Calculated properties

r2SCAN+U predicts that SrCrF5 [C2/c] has an EFG Vzz (Sr) of -3.00 ×10²¹ V/m², a Sr quadrupolar asymmetry parameter ηQ of 0.81, a Sr quadrupolar coupling magnitude of 22.1 MHz, a position of the highest-frequency peak in the strontium NQR spectrum of 3.48 MHz, an EFG Vzz (Cr) of 6.27 ×10²¹ V/m² and a Cr quadrupolar asymmetry parameter ηQ of 0.91. r2SCAN+U gives ZnMnO3 [Pnma] an EFG Vzz (Zn) of -4.32 ×10²¹ V/m², a Zn quadrupolar asymmetry parameter ηQ of 0.13, a Zn quadrupolar coupling magnitude of 12.7 MHz, a position of the highest-frequency peak in the zinc NQR spectrum of 3.81 MHz, an EFG Vzz (Mn) of 2.53 ×10²¹ V/m² and a Mn quadrupolar asymmetry parameter ηQ of 0.38. r2SCAN+rVV10 predicts that CsTl2LaI6 [R3] has an EFG Vzz (Cs) of 3.93 ×10²¹ V/m², a Cs quadrupolar asymmetry parameter ηQ of 0.00, a Cs quadrupolar coupling magnitude of 0.326 MHz, a position of the highest-frequency peak in the cesium NQR spectrum of 0.070 MHz, an EFG Vzz (La) of -2.06 ×10²¹ V/m² and a La quadrupolar asymmetry parameter ηQ of 0.00. r2SCAN gives Mg5Rh6Ge [Immm] an EFG Vzz (Ge) of 1.46 ×10²¹ V/m², a Ge quadrupolar asymmetry parameter ηQ of 0.95, a Ge quadrupolar coupling magnitude of 6.90 MHz and a position of the highest-frequency peak in the germanium NQR spectrum of 1.06 MHz. r2SCAN+rVV10 predicts that RbBiSiTe4 [P2_1/m] has an EFG Vzz (Rb) of 2.04 ×10²¹ V/m², a Rb quadrupolar asymmetry parameter ηQ of 0.10, a Rb quadrupolar coupling magnitude of 6.60 MHz, a position of the highest-frequency peak in the rubidium NQR spectrum of 3.30 MHz, an EFG Vzz (Bi) of 14.8 ×10²¹ V/m² and a Bi quadrupolar asymmetry parameter ηQ of 0.59. r2SCAN gives MgAl4S7 [Pmn2_1] an EFG Vzz (Mg) of -0.58 ×10²¹ V/m², a Mg quadrupolar asymmetry parameter ηQ of 0.56, a Mg quadrupolar coupling magnitude of 2.79 MHz and a position of the highest-frequency peak in the magnesium NQR spectrum of 0.793 MHz. r2SCAN gives Y2Cr4Si3C3 [C2/c] an EFG Vzz (Y) of -2.15 ×10²¹ V/m² and an Y quadrupolar asymmetry parameter ηQ of 0.46. r2SCAN predicts that ordered AgGaSe1.5S0.5 [C2] has an EFG Vzz (S) of -9.02 ×10²¹ V/m², a S quadrupolar asymmetry parameter ηQ of 0.67, a S quadrupolar coupling magnitude of 15.1 MHz and a position of the highest-frequency peak in the sulfur NQR spectrum of 8.12 MHz. r2SCAN+rVV10 predicts that Na3PbCl6 [R-3] has an EFG Vzz (Na) of -0.79 ×10²¹ V/m², a Na quadrupolar asymmetry parameter ηQ of 0.84, a Na quadrupolar coupling magnitude of 1.98 MHz and a position of the highest-frequency peak in the sodium NQR spectrum of 1.10 MHz. r2SCAN gives Na3Mg2TaO6 [C2/m] an EFG Vzz (Mg) of 0.56 ×10²¹ V/m², a Mg quadrupolar asymmetry parameter ηQ of 0.01, a Mg quadrupolar coupling magnitude of 2.70 MHz, a position of the highest-frequency peak in the magnesium NQR spectrum of 0.811 MHz, an EFG Vzz (Ta) of 13.2 ×10²¹ V/m² and a Ta quadrupolar asymmetry parameter ηQ of 0.13. r2SCAN gives RhAgZn2 [P4/mmm] an EFG Vzz (Rh) of 1.80 ×10²¹ V/m², a Rh quadrupolar asymmetry parameter ηQ of 0.00, an EFG Vzz (Ag) of 11.2 ×10²¹ V/m², an Ag quadrupolar asymmetry parameter ηQ of 0.00, an EFG Vzz (Zn) of 4.60 ×10²¹ V/m² and a Zn quadrupolar asymmetry parameter ηQ of 0.01. r2SCAN gives FeNi3B2 [Fmm2] an EFG Vzz (Fe) of 3.53 ×10²¹ V/m², a Fe quadrupolar asymmetry parameter ηQ of 0.83, an EFG Vzz (B) of 0.75 ×10²¹ V/m², a B quadrupolar asymmetry parameter ηQ of 0.06, a B quadrupolar coupling magnitude of 0.736 MHz and a position of the highest-frequency peak in the boron NQR spectrum of 0.368 MHz. r2SCAN+U gives AgMgPuCl6 [P-31c] an EFG Vzz (Cl) of -6.72 ×10²¹ V/m², a Cl quadrupolar asymmetry parameter ηQ of 0.55, a Cl quadrupolar coupling magnitude of 13.3 MHz and a position of the highest-frequency peak in the chlorine NQR spectrum of 6.97 MHz. r2SCAN gives NbPd4In [C2/m] an EFG Vzz (Nb) of -1.73 ×10²¹ V/m², a Nb quadrupolar asymmetry parameter ηQ of 0.59, a Nb quadrupolar coupling magnitude of 13.4 MHz, a position of the highest-frequency peak in the niobium NQR spectrum of 2.17 MHz, an EFG Vzz (In) of 5.39 ×10²¹ V/m² and an In quadrupolar asymmetry parameter ηQ of 0.57. r2SCAN predicts that Zr2Ti4C3Sb3 [C2/c] has an EFG Vzz (Zr) of 1.89 ×10²¹ V/m², a Zr quadrupolar asymmetry parameter ηQ of 0.34, a Zr quadrupolar coupling magnitude of 8.04 MHz and a position of the highest-frequency peak in the zirconium NQR spectrum of 2.36 MHz. r2SCAN predicts that CuInO3 [R3m] has an EFG Vzz (Cu) of 13.5 ×10²¹ V/m², a Cu quadrupolar asymmetry parameter ηQ of 0.00, a Cu quadrupolar coupling magnitude of 72.0 MHz, a position of the highest-frequency peak in the copper NQR spectrum of 36.0 MHz, an EFG Vzz (In) of 9.67 ×10²¹ V/m² and an In quadrupolar asymmetry parameter ηQ of 0.00. r2SCAN gives V2Pd4Au3 [C2/m] an EFG Vzz (V) of 2.40 ×10²¹ V/m², a V quadrupolar asymmetry parameter ηQ of 0.37, a V quadrupolar coupling magnitude of 3.02 MHz and a position of the highest-frequency peak in the vanadium NQR spectrum of 0.638 MHz. r2SCAN gives Ce2ZrSe5 [Pnma] an EFG Vzz (Zr) of 4.75 ×10²¹ V/m², a Zr quadrupolar asymmetry parameter ηQ of 0.95, a Zr quadrupolar coupling magnitude of 20.2 MHz and a position of the highest-frequency peak in the zirconium NQR spectrum of 5.39 MHz. r2SCAN gives BaIn7 [P4/mmm] an EFG Vzz (Ba) of -0.32 ×10²¹ V/m², a Ba quadrupolar asymmetry parameter ηQ of 0.00, a Ba quadrupolar coupling magnitude of 1.81 MHz and a position of the highest-frequency peak in the barium NQR spectrum of 0.905 MHz. r2SCAN predicts that Mn2FeGe3 [Cmmm] has an EFG Vzz (Mn) of -5.55 ×10²¹ V/m², a Mn quadrupolar asymmetry parameter ηQ of 0.78, a Mn quadrupolar coupling magnitude of 44.3 MHz, a position of the highest-frequency peak in the manganese NQR spectrum of 12.1 MHz, an EFG Vzz (Fe) of -4.54 ×10²¹ V/m² and a Fe quadrupolar asymmetry parameter ηQ of 0.00. r2SCAN+rVV10 predicts that Na4RaBr6 [Cmcm] has an EFG Vzz (Ra) of 7.24 ×10²¹ V/m² and a Ra quadrupolar asymmetry parameter ηQ of 0.39. r2SCAN predicts that PbCrIO6 [P312] has an EFG Vzz (I) of 3.70 ×10²¹ V/m², an I quadrupolar asymmetry parameter ηQ of 0.10, an I quadrupolar coupling magnitude of 61.6 MHz, a position of the highest-frequency peak in the iodine NQR spectrum of 18.4 MHz, an EFG Vzz (O) of 13.2 ×10²¹ V/m² and an O quadrupolar asymmetry parameter ηQ of 0.48. r2SCAN+rVV10 predicts that RbZnScCl6 [P-31c] has an EFG Vzz (Rb) of -3.18 ×10²¹ V/m², a Rb quadrupolar asymmetry parameter ηQ of 0.00, a Rb quadrupolar coupling magnitude of 10.3 MHz, a position of the highest-frequency peak in the rubidium NQR spectrum of 5.13 MHz, an EFG Vzz (Zn) of -0.24 ×10²¹ V/m² and a Zn quadrupolar asymmetry parameter ηQ of 0.00. r2SCAN+U predicts that ordered MgW0.5Mo0.5O3 [P1] has an EFG Vzz (W) of 17.8 ×10²¹ V/m², a W quadrupolar asymmetry parameter ηQ of 0.41, an EFG Vzz (Mo) of 3.25 ×10²¹ V/m², a Mo quadrupolar asymmetry parameter ηQ of 0.24, a Mo quadrupolar coupling magnitude of 1.73 MHz and a position of the highest-frequency peak in the molybdenum NQR spectrum of 0.513 MHz. r2SCAN+rVV10 predicts that Tc3Te4Cl [P-1] has an EFG Vzz (Cl) of 17.7 ×10²¹ V/m², a Cl quadrupolar asymmetry parameter ηQ of 0.03, a Cl quadrupolar coupling magnitude of 35.1 MHz and a position of the highest-frequency peak in the chlorine NQR spectrum of 17.5 MHz. r2SCAN predicts that CaAu2O4 [I4_1/a] has an EFG Vzz (Ca) of 1.12 ×10²¹ V/m², a Ca quadrupolar asymmetry parameter ηQ of 0.00, a Ca quadrupolar coupling magnitude of 1.10 MHz, a position of the highest-frequency peak in the calcium NQR spectrum of 0.237 MHz, an EFG Vzz (O) of -14.3 ×10²¹ V/m² and an O quadrupolar asymmetry parameter ηQ of 0.59. r2SCAN gives ScAuAl [P-62m] an EFG Vzz (Sc) of -1.87 ×10²¹ V/m², a Sc quadrupolar asymmetry parameter ηQ of 0.82, a Sc quadrupolar coupling magnitude of 9.94 MHz, a position of the highest-frequency peak in the scandium NQR spectrum of 1.97 MHz, an EFG Vzz (Al) of -0.86 ×10²¹ V/m² and an Al quadrupolar asymmetry parameter ηQ of 0.47. r2SCAN+rVV10 predicts that NaTlReCl6 [P-31c] has an EFG Vzz (Na) of 0.39 ×10²¹ V/m², a Na quadrupolar asymmetry parameter ηQ of 0.01, a Na quadrupolar coupling magnitude of 0.970 MHz, a position of the highest-frequency peak in the sodium NQR spectrum of 0.485 MHz, an EFG Vzz (Tl) of -1.82 ×10²¹ V/m² and a Tl quadrupolar asymmetry parameter ηQ of 0.07. r2SCAN predicts that Sr5Al [P4/mmm] has an EFG Vzz (Al) of -1.14 ×10²¹ V/m², an Al quadrupolar asymmetry parameter ηQ of 0.00, an Al quadrupolar coupling magnitude of 4.06 MHz and a position of the highest-frequency peak in the aluminum NQR spectrum of 1.22 MHz. r2SCAN+rVV10 gives Cs3Pu2ZrSe6 [C2/m] an EFG Vzz (Zr) of 0.84 ×10²¹ V/m², a Zr quadrupolar asymmetry parameter ηQ of 0.70, a Zr quadrupolar coupling magnitude of 3.58 MHz and a position of the highest-frequency peak in the zirconium NQR spectrum of 0.994 MHz. r2SCAN predicts that ScNi5Ge2 [Immm] has an EFG Vzz (Sc) of 2.03 ×10²¹ V/m², a Sc quadrupolar asymmetry parameter ηQ of 0.85, a Sc quadrupolar coupling magnitude of 10.8 MHz, a position of the highest-frequency peak in the scandium NQR spectrum of 2.13 MHz, an EFG Vzz (Ge) of 6.76 ×10²¹ V/m² and a Ge quadrupolar asymmetry parameter ηQ of 0.18. r2SCAN gives YMnCuGe2 [I-4m2] an EFG Vzz (Cu) of 0.64 ×10²¹ V/m², a Cu quadrupolar asymmetry parameter ηQ of 0.00, a Cu quadrupolar coupling magnitude of 3.41 MHz, a position of the highest-frequency peak in the copper NQR spectrum of 1.70 MHz, an EFG Vzz (Ge) of -7.10 ×10²¹ V/m² and a Ge quadrupolar asymmetry parameter ηQ of 1.